{"formula": "free-standing (110) slab of tetragonal (P42/nmc) Hf0.5Zr0.5O2 with 6 cation layers", "case": "2 peroxo-type O adatom(s) per 26 Å² surface cell on each side, layer-by-layer Hf/Zr ordering, indices of the 3.6 × 3.6 × 5.2 Å bulk cell", "xc": "LDA on r²SCAN+rVV10 geometries", "remark": "not checked against measurements; it may have no barrier to the lower form; only metastable", "surface energy (mean of both faces, relative to the crystal and free O2 at 0 K) [J/m2]": 1.54, "energy relative to the bulk monoclinic (P21/c) phase and free O2 at 0 K [meV per cation]": 503.8}